GGA-PBEsol run on Q³ α-cristobalite SiO2(101) surface (4.9 SiOH nm⁻²), band of the O-H stretch of weakly hydrogen-bonded OH bonded to Si (the lower in wavenumber of 2 such; 4 modes per cell) at the reacting site after the step O-SiMe3* + BCl3 → O-BCl2* + SiMe3Cl (earlier: SiMe3(NMe2) binds at O-H and loses NMe2 as HNMe2), A_cell = 1.6 nm² (remark: not checked against measurements; the product may have lower forms; rough, from few k-points) finished: IIR per cell (in-plane, x + y) = 1500 km/mol
GGA-PBEsol run on amorphous Si3N4 with 4.3 NH2 and 4.3 NH per nm², band of the symmetric N-H stretch of hydrogen-bonded NH2 bonded to Si (one mode per cell) at the reacting site after the step N-H* + SiMe3(NMe2) → N-SiMe3* + HNMe2, 1.2 nm² cell (remark: not checked against measurements; one small patch, and a learned potential made the glass; the product may have lower forms) finished: IR band intensity per simulation cell (electric field along the surface normal) = 1.8 km/mol